First-principles data

When As1 In1 Te1 Zn1 (R3m, No. 160) is calculated with r2SCAN+rVV10 (remark: no self-trapped carrier was found), the self-trapping energy of the hole polaron is 0.00 eV.
We ran DFT (PBEsol) on O1 Sc6(112̄0) (P3̄1m, No. 162) and found that its surface energy per unit area is 1.34 J/m².
We ran r2SCAN+U on Cr1 La1 O6 Te1 (P3̄1c, No. 163) and found that its calculated electronic band gap is 3.22 eV.
When α-Ge₃N₄ is calculated with r2SCAN+rVV10, the self-trapped hole (STH) level above Ev is 0.89 eV and the self-trapping energy of the hole polaron is 0.27 eV.
We ran hybrid DFT (HSE06) on Ca1 H1 N1 (I4mm, No. 107) and found that its calculated direct gap Eg^dir is 3.48 eV.
When La1 Ni1 Sn2(131) (Cmcm, No. 63) is calculated with RPBE, the RPBE ΔE_ads(*H) is -0.02 eV.
When Mg1 Sn1 Sr1(112) (Pnma, No. 62) is calculated with DFT (r2SCAN), the WF is 3.37 eV.
When Ag7 Ir3 (Cmmm, No. 65) is calculated with DFT (r2SCAN), the heat of formation is 0.40 eV/atom.
When KSbTeO6 (Imma) is calculated with hybrid DFT (HSE06), the calculated direct gap Eg^dir is 3.32 eV, the calculated band gap including spin-orbit coupling is 2.99 eV, the mass density is 4.91 g/cm^3 and the decomposition energy (negative if stable) is 11 meV per atom.
We ran DFT (r2SCAN) on hexagonal Laves phase ZrV₂ and found that its mass density is 6.28 g/cm^3, its decomposition energy (negative if stable) is 47 meV per atom, its E_coh is 4.94 eV/atom and its DOS(EF) is 1.13 per eV per atom. In the lab, ZrV2 (Fd-3m) shows a density of 6.4 g/cm³.
We ran DFT (r2SCAN) on the B interstitial (Bᵢ) in α-Ta₅Si₃ and found that its binding energy (BE) of one additional B atom is -1.76 eV, its ΔV_rel(B_i) is 7.7 Å³ and its Δμ_tot of the cell upon incorporation of a single B atom is 0.00 Bohr magnetons.
When Ba8HfTi7O24 (I4mm) is calculated with r2SCAN+rVV10, the atomic volume is 13.0 Å3/atom.
When Cu2 Mn1 Te2 (R3̄m, No. 166) is calculated with DFT (r2SCAN), the calculated electronic band gap is 0.49 eV.
We ran r2SCAN+rVV10 on Cu1 Li2 Sb1 (F4̄3m, No. 216) and found that its mass density is 5.36 g/cm^3, its decomposition energy (negative if stable) is 32 meV per atom and its E_coh is 3.01 eV/atom.
We ran DFT (PBEsol) on Heusler Mn₂VAl and found that its mass density is 6.59 g/cm^3, its decomposition energy (negative if stable) is -9 meV per atom and its DOS(EF) is 0.72 per eV per atom.
We ran DFT (PBEsol) on the (110) surface of Ni2TiIn (Fm-3m) (no spin) and found that its WF is 4.43 eV.